[r2SCAN+rVV10] KTe₆Th₂Tl₃ (C2/m): Th–Te nearest-neighbor distance = 2.97 Å, Tl–Te nearest-neighbor distance = 3.34 Å, K–Te nearest-neighbor distance = 3.39 Å
[r²SCAN] Ir₂ScZn (P4/mmm): Ir–Zn nearest-neighbor distance = 2.64 Å, Sc–Ir nearest-neighbor distance = 2.75 Å
[r²SCAN] CuF₇P (Imma): P–F nearest-neighbor distance = 1.58 Å, Cu–F nearest-neighbor distance = 1.84 Å
[r²SCAN] GaPd₃Sr₄ (Pmm2): Pd–Ga nearest-neighbor distance = 2.54 Å, closest Pd–Pd contact distance = 2.80 Å, Sr–Pd nearest-neighbor distance = 3.18 Å
[r2SCAN+rVV10] HgCd3As2Br2 (Pmma): Hg–As nearest-neighbor distance = 2.51 Å, Cd–As nearest-neighbor distance = 2.54 Å, Cd–Br nearest-neighbor distance = 2.77 Å
[r²SCAN] GaGe₄Ru₅ (P4/mmm): Ru–Ge nearest-neighbor distance = 2.55 Å, Ru–Ga nearest-neighbor distance = 2.63 Å
[r²SCAN] NbSiTi (P6̄2m): Ti–Si nearest-neighbor distance = 2.48 Å, Nb–Si nearest-neighbor distance = 2.71 Å
[r²SCAN] Al₁₀LaMg₂ (Fmmm): closest Al–Al contact distance = 2.68 Å, closest Mg–Mg contact distance = 2.76 Å, La–Al nearest-neighbor distance = 3.36 Å
[r²SCAN] Ti2ZnIn (P4/mmm): closest Ti–Ti contact distance = 2.85 Å, Zn–In nearest-neighbor distance = 2.85 Å
[r²SCAN] RbSO4F (P-1): S–O nearest-neighbor distance = 1.44 Å, O–F nearest-neighbor distance = 1.46 Å, Rb–O nearest-neighbor distance = 2.95 Å
[r²SCAN] CuH₂Ti₂ (I4/mmm): Ti–H nearest-neighbor distance = 1.90 Å, Ti–Cu nearest-neighbor distance = 2.66 Å
[r2SCAN+rVV10] C₂₈H₂₆Mn₂N₄O₁₀ (P1̄): H–O nearest-neighbor distance = 0.98 Å, H–C nearest-neighbor distance = 1.08 Å, C–O nearest-neighbor distance = 1.24 Å, N–C nearest-neighbor distance = 1.34 Å, Mn–O nearest-neighbor distance = 2.06 Å